Simulation summary

According to symmetry alone (an inversion centre), Y4Ge2N in I4/mmm has a mean spin splitting at the Fermi level in r2SCAN of 0.000 meV. At the r²SCAN with spin-orbit coupling level, Y2Rh3Sn5 in Cmc21 shows a mean spin splitting at the Fermi level in r2SCAN of 21 meV. According to r²SCAN with spin-orbit coupling, ScHfSi2 in Amm2 has a mean spin splitting at the Fermi level in r2SCAN of 56 meV.